First-principles data

We ran TM on hexagonal TaNb₂C₃ in P6̄2c (remark: doubtful: the cell and its end members may not have kept one structure) and found that its mixing enthalpy with respect to P6̄2m TaC and P6̄2m NbC is -15.23 meV/atom.

We ran DFT (PBEsol) on hexagonal TaNb₅C₆ in P6̄ (remark: doubtful: the cell and its end members may not have kept one structure) and found that its mixing enthalpy with respect to P6̄2m TaC and P6̄2m NbC is -8.479 meV/atom.